compound & system & method & remark & result \\
\hline
bare Ru(0001) & band of the umbrella of CH3 bonded to Si (one mode per cell) at the reacting site before the step Cl* + SiMe3* → SiMe3Cl (earlier: SiMe3Cl dissociates at its bond to Cl), 1.0 nm² cell & r2SCAN+rVV10 & not checked against measurements & out-of-plane IR intensity per cell 1.5 km/mol \\
a-InGaZnO$_{4}$ with 6.9 surface OH sites per nm² & band of the bend of OH bonded to two Zn (the lower in wavenumber of 2 such; 2 modes per cell) at the reacting site after the step O-MoO2Cl* + H2O → O-MoO2(OH)* + HCl (earlier: MoO2Cl2 binds at O-H and loses Cl as HCl), 1.2 nm² cell & DFT (PBEsol) & not checked against measurements; one small patch, and a learned potential made the glass; the product may have lower forms; rough, from few k-points & infrared band strength per cell, summed over the two in-plane axes 1100 km/mol \\
clean, adatom-reconstructed silicon(111)-2×2 surface & band of the symmetric Si-Cl stretch of Cl bonded to Si (mixed with the Si-Si stretch of SiH bonded to two Cl and Si; one mode per cell) at the reacting site after the step SiH2Cl2(g) → SiHCl2* + H* (at an adatom and the nearest rest atom (bare Si and bare Si)), 1.5 nm² cell & DFT (PBEsol) & not checked against measurements; the product may have lower forms; rough, from few k-points & infrared band strength per cell, summed over the two in-plane axes 28 km/mol \\
hydroxylated monoclinic ZrO$_{2}$(-111) (bridging OH density 4.5 nm⁻²) & band of the bend of OH bonded to Hf and two Zr (the higher in wavenumber of 2 such; one mode per cell) at the reacting site after the step O-H* + O-HfCl3* → (O)2HfCl2* + HCl (earlier: HfCl4 binds at O-H and loses Cl as HCl), 1.3 nm² cell & DFT (PBEsol) & not checked against measurements; the product may have lower forms; rough, from few k-points & infrared band strength per cell, summed over the two in-plane axes 240 km/mol \\
Q³ α-cristobalite SiO$_{2}$(101) surface (4.9 SiOH nm⁻²) & band of the bend of CH bonded to two C and Zr (the 2nd highest in wavenumber of 6 such; one mode per cell) at the reacting site after the step O-SiMe3* + ZrCp(NMe2)3 → O-Zr(C5H5)(NMe2)2* + SiMe3(NMe2) (earlier: SiMe3(NMe2) binds at O-H and loses NMe2 as HNMe2), 1.6 nm² cell & r2SCAN+rVV10 & not checked against measurements; the product may have lower forms & out-of-plane IR intensity per cell 0.0 km/mol \\
bare Mo(110) & band of the skeletal bend at Si bonded to three C and three Mo (mixed with the Mo-C stretch of CH3 bonded to Mo and Si; symmetric Mo-Si stretch of Si bonded to three C and three Mo; one mode per cell) at the reacting site after the step SiMe3(NMe2) → SiMe3* + NMe2*, 1.1 nm² cell & DFT (PBEsol) & not checked against measurements; the product may have lower forms & out-of-plane IR intensity per cell 3.7 km/mol \\
bare Rh(111) surface & band of the antisymmetric C-H stretch of CH3 bonded to C (one mode per cell) at the reacting site before the step Et* + H* → C2H6 (earlier: C2H6 dissociates at a bond to H), 1.0 nm² cell & DFT (PBEsol) & not checked against measurements & out-of-plane IR intensity per cell 0.1 km/mol \\
hydroxylated α-Al$_{2}$O$_{3}$(0001) surface with 15.3 bridging OH groups per nm² & band of the Al-O stretch of O bonded to two Al and Ru (mixed with the Ru-O stretch of O bonded to two Al and Ru; one mode per cell) at the reacting site after the step O-H* + RuCp2 → O-Ru(C5H5)* + CpH, 1.4 nm² cell & DFT (PBEsol) & not checked against measurements; the product may have lower forms; rough, from few k-points & infrared band strength per cell, summed over the two in-plane axes 170 km/mol \\
β-Si$_{3}$N$_{4}$(0001) (NH$_{2}$: 6.0 nm⁻², NH: 6.0 nm⁻²) & band of the N-H stretch of weakly hydrogen-bonded NH bonded to two Si (3 modes per cell) at the reacting site before the step N-H* + HfCl4 → N-HfCl3* + HCl, 1.5 nm² cell & rev-vdW-DF2 & not checked against measurements & out-of-plane IR intensity per cell 37 km/mol \\
Si$_{0.5}$Ge$_{0.5}$(100) surface with OH on the dimer Si and H on the dimer Ge, in a zigzag pattern along each row & band of the Si-O stretch of OH bonded to Si (mixed with the bend of OH bonded to Si; motion of the slab's own bonds; the higher in wavenumber of 2 such; 3 modes per cell), 1.2 nm² cell & DFT (PBEsol) & not checked against measurements; one random arrangement of the alloy & out-of-plane IR intensity per cell 5.1 km/mol \\
(0001) face of 4H-SiC with each surface silicon capped by a single hydrogen atom & band of the torsion of CH3 bonded to N (mixed with the skeletal bend at Hf bonded to three N and Si; rock of CH3 bonded to N; 4 modes per cell) at the reacting site after the step Si-H* + Hf(NMe2)4 → Si-Hf(NMe2)3* + HNMe2, 1.0 nm² cell & rev-vdW-DF2 & not checked against measurements; the product may have lower forms & out-of-plane IR intensity per cell 19 km/mol \\
H-terminated diamond(111) (one H per surface C atom) & band of the symmetric N-C stretch of CH3 bonded to N (mixed with the motion of the slab's own bonds; 4 modes per cell) at the reacting site after the step C-H* + Hf(NMe2)4 → C-Hf(NMe2)3* + HNMe2, 0.9 nm² cell & DFT (PBEsol) & not checked against measurements; the product may have lower forms; less sure, as it couples to atoms that were held; rough, from few k-points & infrared band strength per cell, summed over the two in-plane axes 410 km/mol \\
OH-covered monoclinic HfO$_{2}$(-111) (2.3 terminal OH nm⁻², 2.3 bridging OH nm⁻²) & band of the Hf-O stretch of OH bonded to two Hf (the lower in wavenumber of 2 such; one mode per cell) at the reacting site before the step O-HfCl3* + H2O → O-HfCl2(OH)* + HCl (earlier: HfCl4 binds at O-H and loses Cl as HCl), 1.3 nm² cell & DFT (PBEsol) & not checked against measurements; less sure, as it couples to atoms that were held; rough, from few k-points & infrared band strength per cell, summed over the two in-plane axes 130 km/mol \\
bare Ir(111) & band of the C-C stretch of CH2 bonded to C and Ir (one mode per cell) at the reacting site after the step Ru(EtCp)2 → C14H17Ru* + H* (Ru(EtCp)2 dissociates at a C-H bond of an ethyl's CH3), 1.0 nm² cell & r2SCAN+rVV10 & not checked against measurements; the product may have lower forms & out-of-plane IR intensity per cell 0.3 km/mol \\
otherwise H-covered Ge(110) & band of the Si-H stretch of SiH2 bonded to C and Ge (2 modes per cell) at the reacting site after the step SiH3CH3(g) → SiH2CH3* + H* (at two bonded surface atoms (bare Ge and bare Ge)), 1.4 nm² cell & r2SCAN+rVV10 & not checked against measurements; the product may have lower forms & out-of-plane IR intensity per cell 3.9 km/mol \\
bare Cu(110) surface & band of the antisymmetric C-H stretch of CH3 bonded to Si (6 modes per cell) at the reacting site after the step SiMe3(NMe2) → SiMe3* + NMe2*, 1.1 nm² cell & r2SCAN+rVV10 & not checked against measurements; the product may have lower forms & out-of-plane IR intensity per cell 21 km/mol \\
bare Al(111) surface & band of the C-H stretch of CH3 bonded to N (the lower in wavenumber of 2 such; one mode per cell) at the reacting site after the step SiMe3(NMe2) → SiMe3* + NMe2*, 1.1 nm² cell & rev-vdW-DF2 & not checked against measurements; the product may have lower forms & out-of-plane IR intensity per cell 25 km/mol \\